Calculations on Zr4FePd (P4/mmm) with r²SCAN yield a minimum optical phonon frequency ω_min at the Γ point (imaginary modes negative) of 50.28 cm⁻¹.
Calculations on Au2MgZn (P4/mmm) with HSE yield a minimum optical phonon frequency ω_min at the Γ point (imaginary modes negative) of 61.27 cm⁻¹.
With GGA-PBEsol, we obtain for Ru2Co2Ni (P2/m) ((001)-plane biaxial strain: -3%) a minimum optical phonon frequency ω_min at the Γ point (imaginary modes negative) of 94.14 cm⁻¹.
With r²SCAN, we obtain for TaNb3AsN3 (Pmm2) a minimum optical phonon frequency ω_min at the Γ point (imaginary modes negative) of 63.81 cm⁻¹.
With PET-OMat-S (machine-learned potential), we obtain for ordered InP0.8Sb0.2 (I-4) (using the In5As4Sb cell parameters) a minimum optical phonon frequency ω_min at the Γ point (imaginary modes negative) of 61.37 cm⁻¹.
Calculations on orthorhombic SiS2 (+3% strain along the [100] axis, no transverse cell relaxation) with HSE06+D3 yield a minimum optical phonon frequency ω_min at the Γ point (imaginary modes negative) of 54.81 cm⁻¹.
With r²SCAN, we obtain for Sn3SiGe4 (Pmm2) (at 3 GPa) a minimum optical phonon frequency ω_min at the Γ point (imaginary modes negative) of 36.74 cm⁻¹.
With GGA-PBEsol, we obtain for B-V2O5 (C2/c) (+4.5% shear strain between [001] and [010]) a minimum optical phonon frequency ω_min at the Γ point (imaginary modes negative) of 117.7 cm⁻¹, an ε∞ (isotropic average) of 9.055 and a zero-frequency electronic refractive index (directional average) of 3.009. Experimentally, unstrained V2O5 (Pmmn) has an electronic permittivity of 4 and a refractive index of 2.42.
With HISS, we obtain for ordered Ta0.5Nb0.5Al3 (P4/mmm) (using the TaNbW6 cell parameters) a minimum optical phonon frequency ω_min at the Γ point (imaginary modes negative) of -188.6 cm⁻¹.
Calculations on VNi (Cmmm) with r²SCAN yield a minimum optical phonon frequency ω_min at the Γ point (imaginary modes negative) of -88.57 cm⁻¹.
With GGA-PBEsol, we obtain for β-HgS (+1% strain along the [001] axis, no transverse cell relaxation) a minimum optical phonon frequency ω_min at the Γ point (imaginary modes negative) of 170.5 cm⁻¹.
With HSE, we obtain for HfMoNiSi2 (I-4m2) a minimum optical phonon frequency ω_min at the Γ point (imaginary modes negative) of 90.73 cm⁻¹.